Formula & Space group & Case & Method & Remark & Result \\
\hline
HfO2/SiO2 on Si(001) & - & Si atom (bonded to 4 O at 1.61 to 1.64 Å; bonded to the added O; 2.6 Å into the amorphous SiO2 from the Si/SiO2 interface at the channel's upper face) at interstitial O (charge 0; 1.4 Å into the amorphous SiO2 from the Si/SiO2 interface at the channel's upper face) in a stack & HSE06 ΔSCF & atoms' shifts narrowly missed their lab check; one small model of the interface; atoms move off their sites; the frozen core made Si's shifts 12% too large in test molecules & core-level Si 2p binding-energy shift (relative to the same atom without the defect) -0.08 eV \\
SiClF* on tetragonal MoSi$_2$(110) (Mo/Si termination) & - & - & rev-vdW-DF2 & - & shortest bond from adsorbate Si to surface Si 2.28 Å; shortest bond from adsorbate Si to surface Mo 2.94 Å; shortest bond from adsorbate Cl to surface Mo 2.63 Å \\
HfZrO4 & Pc & Si on Hf's site next to Si on Hf's site, polar orthorhombic phase, Hf and Zr in alternate (001) planes, charge +1, spin 1/2, about C1 symmetry, nucleus: O with 1 Si at 1.75 Å and 2 Zr at 2.18 to 2.32 Å, 2.21 Å from the atom with the most spin & DD-PBE0 on HSE06 geometries & a lower, rearranged state exists & isotropic ¹⁷O hyperfine coupling a -43.8 MHz; axial ¹⁷O hyperfine coupling b (A∥ = a + 2b) -42.1 MHz; quadrupole coupling eQVzz/h of ¹⁷O -2.91 MHz; net spin on the atom (in its Voronoi cell) 0.247 electrons \\
extra Ag atom in OSG (SiCOH) with a methyl group on every Si & - & charge 0, mean over cells & r²SCAN & the glass is a bond-switching model & Bader charge of Ag (at the transition state of migration) 0.10 e; net spin moment (at the transition state of migration) 1 μB; distance from Ag to its nearest atom (at the transition state of migration) 2.43 Å; strain energy of the glass (at the transition state of migration) 0.26 eV \\
V2N & P-31m & B trapped at a vacancy of V, B next to 1 N & RPBE on rescaled r²SCAN geometries & not checked against measurements; the lowest interstitial has a host atom off its site, which may take a high barrier to reach; in the undisturbed crystal it would dissolve less, bind to vacancies more strongly and perhaps move faster & binding energy of interstitial B to the vacancy (positive if they attract, without zero-point energy) 0.25 eV; binding energy of interstitial B to the vacancy (positive if they attract, with zero-point energy from r2SCAN) 0.28 eV \\
amorphous InGaZnO_x (In/Ga/Zn molar ratio 2/1/3) & - & O atom (bonded to 2 In and 2 Zn; 3.60 Å from the defect) at interstitial H (charge -1; as H on metal; nearest metals Zn at 1.5 Å, Zn at 1.8 Å, Zn at 1.9 Å, Zn at 2.9 Å and Zn at 3.4 Å) & HSE06 on r²SCAN geometries & such values missed their lab check; a learned potential made the glass; usually not the lowest form at this charge; includes a lasting rearrangement of the glass & quadrupole coupling C_Q of ¹⁷O -2.02 MHz \\
gas-phase dissociation Nb(NtBu)Br → NbBr + NtBu & - & - & CCSD(T)//ωB97X-D3(BJ) & not checked against measurements; a large triples correction & bond dissociation energy at 0 K 5.77 eV \\
SnF$_4$ (bulk) & I4/mmm & etch reaction SnF4(s) + 2 NH3(g) → SnF4(NH3)2(g) & RPBE//r²SCAN+rVV10 & only r2SCAN+rVV10 has a lab check's verdict & overall reaction energy per atom removed -1.36 eV \\
amorphous Ga2O3 & - & Ga atom (neighbours O at 1.83, 1.92 and 1.96 Å; H at 1.51 Å; nearest metal Ga at 2.85 Å; 1.51 Å from the defect) at interstitial H (charge -1; as H on metal; nearest metals Ga at 1.5 Å, Ga at 2.4 Å, Ga at 3.1 Å, Ga at 3.2 Å and Ga at 3.3 Å) & LAK ΔSCF on r²SCAN geometries & not checked against measurements; a learned potential made the glass; usually not the lowest form at this charge; without the cell's charged background, about 0.2 eV higher per unit of positive charge & core-level Ga 2p binding-energy shift (relative to its element's mean in the defect-free film) -0.56 eV \\
the reaction N2O* → N2* + O* on Ir(111) precovered with 2.9 CH2CHCH2 per nm² & - & 1.03 nm² cell & harmonic transition-state theory on rev-vdW-DF2 & this method missed its lab check on clean surfaces' barriers & log10 of the forward rate constant in s⁻¹ (200 °C) 12.9; log10 of the forward rate constant in s⁻¹ (300 °C) 12.9; log10 of the forward rate constant in s⁻¹ (400 °C) 13.0; log10 of the backward rate constant in s⁻¹ (300 °C, per site at unit coverages) -4.2; log10 of the reaction probability per collision from the gas (300 °C, if the layer doesn't block it) 0.0 \\
amorphous InGaZnO_x (In/Ga/Zn molar ratio 5/1/3) & - & O atom (bonded to 1 In and 2 Zn at 1.90 to 2.00 Å), defect-free, quenched sample 6 & r²SCAN & such values missed their lab check; a learned potential made the glass & quadrupole coupling C_Q of ¹⁷O 4.10 MHz; field-gradient asymmetry η 0.24 \\
γ-InSe:P (R3m) with 6.25% of Se replaced by P (1.1 × 10^21 cm^-3) & - & bulk layered crystal, periodic array of neutral dopants, site beside 3 In (in its layer's lower half, along z), at the undoped r2SCAN+rVV10 lattice, site symmetry 3m, no spin-orbit coupling & HSE06 on r²SCAN+rVV10 geometries & not checked against measurements; another form is close in energy, and other methods may prefer it & Fermi level below the valence band edge (undoped host with as many holes in jellium) 0.509 eV \\
C vacancy with added 3 H near the interface of nitrided SiO2 on the polar faces of 4H-SiC & - & 3.8 Å into the 4H-SiC from interface 1, the Si face, (0001), of 4H-SiC against nitrided SiO2 & r²SCAN & one site in one model; the same calculation in HSE06 missed its lab check & transition level above valence band of 4H-SiC (+1/0) 1.65 eV; transition level above valence band of 4H-SiC (0/-1) 2.16 eV \\
Li on Ta's site in amorphous Ta4N & - & mean over sites & PBEsol on r²SCAN geometries & not checked against measurements; a learned potential made the glass; only 1 site gave a value; sites were chosen for an easy hop of the host's atom & activation energy of the vacancy hop relative to Ta's own (barrier difference less binding) -1.03 eV \\
single CuInP$_2$S$_6$-type layer of CuSbP$_2$S$_6$ & - & in a form with no polar shift, on the polar form's lattice & r²SCAN & not checked against measurements & energy relative to the polar form 308.20 meV per 10-atom cell \\
clean Ge(001) 2×1 & - & neutral Bi atom on Ge's site, 1.28 nm² cell & r²SCAN+rVV10 & includes a rearrangement of the surface & mean length of the Bi atom's bonds to the host (in the top atomic layer) 2.80 Å \\
N1 V1 & P$\bar{6}$m2 & Os in solid solution, rich limits set by the pure elements or spontaneous vacancies, ignoring other compounds & RPBE on r²SCAN geometries & the same calculation in r2SCAN missed its lab check & equilibrium activation energy of diffusion by V vacancies, from its most stable site (V-rich) 6.27 eV; equilibrium activation energy of diffusion by V vacancies, from its most stable site (N-rich) 4.32 eV \\
clean (0001) surface of β-Si$_3$N$_4$ & - & C atom (in CO; bonded to O, and to N and Si of the surface) of reacted Mo(CO)6 (split into C5MoO5 (on N and Si) and CO (on N and Si)), coverage 0.67 per nm² & HSE06 ΔSCF on r²SCAN+rVV10 geometries & not checked against measurements; the surface is metastable, as it has a lower form; other products may be lower; less sure, as electrons probably drifted into a level that the hole pulls down & core-level C 1s binding-energy shift (relative to C bonded to O and Mo in gaseous hexacarbonylmolybdenum) -0.74 eV \\
amorphous InGaZnO_x (In/Ga/Zn molar ratio 2/3/1) & - & O atom (bonded to 2 In and 1 Ga; to 1 In and 2 Ga without the defect; 3.99 Å from the defect) at an O vacancy (charge +2; the missing O was bonded to 2 In, 1 Ga and 1 Zn; nearest metals In at 2.1 Å, Ga at 2.2 Å, In at 2.3 Å, Zn at 2.6 Å and In at 3.2 Å) & r²SCAN & such values missed their lab check; a learned potential made the glass & quadrupole coupling C_Q of ¹⁷O 6.21 MHz; field-gradient asymmetry η 0.42 \\
the gas-phase insertion SiH2I2 + SiF2 → SiHF2SiHI2 & - & - & r²SCAN-D4//ωB97X-D3(BJ) & the same calculation in ωB97M-V missed its lab check on activation energies & activation enthalpy at 298 K (from separated reactants, singlet path) 71.1 kJ/mol \\
bare Mo(110) & - & band of the rock of CH3 bonded to C (the 2nd highest in wavenumber of 3 such; one mode per cell) at the reacting site after the step AlMe2(OiPr) → AlMe(OiPr)* + Me*, 1.1 nm² cell & r²SCAN+rVV10 & the product may have lower forms & share of the named motion in the band 80 % \\
interstitial-type O defect near the boundary of non-crystalline ZrO$_2$ on non-crystalline SiO$_2$ & - & 0.8 Å into the amorphous ZrO2 from interface 1, bonded to 2 O at charge +2, bonded to 3 Zr at charge -2 & HSE06 & one site in one model; the defect moves or rebonds away from this site; not converged with the cell's size; its depth differs with its charge; this method missed its lab check; includes rebonding & mass-weighted displacement ΔQ between the charge states (+2/0) 20.9 amu^½ Å \\
Cl_O in a-InGaZnO$_4$ (cooling rate 270 K/ps) & - & at an O site originally bonded to Zn at 1.87 Å, Zn at 1.98 Å, In at 2.08 Å, In at 2.22 Å, Fermi level at the conduction band minimum, against ½Cl2 and ½O2 & HSE06 & a learned potential made the glass; not checked against measurements; one site in one model; includes a lasting rearrangement of the glass & formation energy (charge +1) 0.89 eV \\
amorphous InGaZnO_x (In/Ga/Zn molar ratio 1/4/1) & - & O atom (bonded to 3 Ga; 3.79 Å from the defect) at interstitial H (charge +1; as a hydroxyl; nearest metals Ga at 2.4 Å, Ga at 2.4 Å, Ga at 2.7 Å, In at 3.1 Å and Ga at 3.1 Å) & HSE06 on r²SCAN geometries & such values missed their lab check; a learned potential made the glass & quadrupole coupling C_Q of ¹⁷O 3.78 MHz \\
atomic I adsorbed on Co/Si-terminated CoSi(100) precovered with 1.9 (EtCp) per nm² & - & 1.56 nm² cell & rev-vdW-DF2 & this method missed its lab check on clean surfaces; the clean surface's cell may differ in width & change in adsorption energy from the clean surface (positive if weaker) -0.11 eV \\
wurtzite BeO & P63mc & B on Be's site next to a vacancy of O, charge +1, C3v symmetry & PBEsol at r²SCAN's lattice & - & mean distance from B to 3 O neighbours (for the defect's B) 1.524 Å \\
amorphous oxide of In and Ga in the atomic ratio 3:1 & - & O atom (neighbours Ga at 1.88 Å (which has 4 O), Ga at 2.15 Å (6 O), In at 2.18 Å (6 O), In at 2.38 Å (6 O)), defect-free, quenched sample 5, 1 eV broadening, energy scale calibrated to ZnO's measured peak & r²SCAN with half a core hole & not checked against measurements; a learned potential made the glass & peak cross-section of the O K-edge absorption (1st of 3 peaks) 1.22 Mb; peak cross-section of the O K-edge absorption (2nd of 3 peaks) 0.98 Mb; peak cross-section of the O K-edge absorption (3rd of 3 peaks) 0.92 Mb \\
ZnSe (space group F-43m) doped with 6.9×10²⁰ cm⁻³ Br occupying 3.12% of the Se sublattice & - & periodic array of neutral dopants, at the undoped r2SCAN lattice, no spin-orbit coupling & r²SCAN & the same calculation in HSE06 missed its lab check & rise of the absorption edge (undoped host with as many electrons in rigid bands) 1.286 eV; optical effective mass (undoped host with as many electrons in rigid bands) 0.390 m_e; unscreened plasma energy (undoped host with as many electrons in rigid bands) 1.56 eV \\
Ga1 P1 & F$\bar{4}$3m & In replacing Ga at a full screw dislocation, Burgers vector 1/2⟨110⟩, line along ⟨110⟩, core structure: glide set, reconstructed with a double period, one defect per 15.4 Å of line & r²SCAN & not checked against measurements & transition level above the bulk valence band (0/-1, at the core) 1.28 eV \\
cubic Y$_2$O$_3$ & Ia$\bar{3}$ & fluorine atom occupying an oxygen lattice site ($\mathrm{F_{O}}$), net spin 0 μB at charge +1 and 1 μB at charge 0 & HSE06 & - & transition level above valence band (+1/0) 5.08 eV; transition level below conduction band (+1/0) 0.58 eV \\
amorphous oxide of In and Ga in the atomic ratio 2:1 & - & H atom (of a hydroxyl; nearest O at 0.970 and 2.38 Å; its O has Ga at 2.00 Å (which has 5 O), In at 2.30 Å (6 O), In at 2.50 Å (5 O)) at interstitial H (charge -1; as a hydroxyl; nearest metals Ga at 2.4 Å, In at 2.7 Å, In at 2.8 Å, Ga at 2.8 Å and In at 3.0 Å) & LAK on r²SCAN geometries & such values missed their lab check, which had only other elements; a learned potential made the glass; it may ionize in a larger cell; metals trap two of the electrons, and in HSE06 such forms are almost never as stable as charge +1 & quadrupole coupling C_Q of ²H 0.293 MHz; field-gradient asymmetry η 0.04 \\
OH-covered monoclinic HfO$_2$($\bar{1}$11) (2.3 terminal OH nm⁻², 2.3 bridging OH nm⁻²) & - & band of the Hf-O stretch of OH bonded to Hf and Zr (one mode per cell) at the reacting site after the step O-H* + ZrCl4 → O-ZrCl3* + HCl, 1.3 nm² cell & PBEsol & such values missed their lab check in r2SCAN+rVV10; the product may have lower forms; less sure, as it couples to atoms that were held & harmonic wavenumber 425 cm-1 \\